Calculated properties

## Sc3Au4Zn2 in #38
DFT (r2SCAN) results
main component Vzz of the EFG tensor at Zn: 2.09 ×10²¹ V/m²
asymmetry parameter of the electric field gradient at Zn: 0.65
magnitude of e²qQ/h at the Zn site: 6.16 MHz
frequency of the uppermost Zn NQR line: 1.73 MHz

## Bi2CuInSe5 in #36
r²SCAN+rVV10 results
E_form: -0.4 eV per atom

## Pb5Ga3F19 in #108
DFT (r2SCAN) results
energy separation ΔE to the next valence band: 0.12 eV

## CsLiZnCl4 in #11
r²SCAN+rVV10 results
main component Vzz of the EFG tensor at Cs: -2.07 ×10²¹ V/m²
asymmetry parameter of the electric field gradient at Cs: 0.17
magnitude of e²qQ/h at the Cs site: 0.172 MHz
frequency of the uppermost Cs NQR line: 0.037 MHz
main component Vzz of the EFG tensor at Li: -0.021 ×10²¹ V/m²
asymmetry parameter of the electric field gradient at Li: 0.99

## La2IrCu3Sn4 in #115
DFT (r2SCAN) results
interband imaginary permittivity ε″ at 3 eV: 11
interband imaginary permittivity ε″ at 5 eV: 8.6

## CsHICl in #6
r²SCAN+rVV10 results
average Bader volume per Cs atom: 39.6 Å3
average Bader volume per H atom: 3.9 Å3
average Bader volume per I atom: 57.2 Å3
average Bader volume per Cl atom: 35.5 Å3

## Zn13In in #226
DFT (r2SCAN) results
bare conduction-electron plasma energy Ep: 3.91 eV
lowest plasmon energy: 11.82 eV
localized surface plasmon resonance quality factor −ε1/ε2 at 633 nm: 0.69
opaque-surface solar absorptance α_sol: 24 %
visible light transmittance of a 10 nm film: 7 %
average interband dielectric loss factor ε″ over the 800–2500 nm band: 80

## Mn3Ir4Ga in Pmmm
DFT (r2SCAN) results
elastic modulus c44: 87.8 GPa
elastic modulus c55: 142 GPa
elastic modulus c66: 144 GPa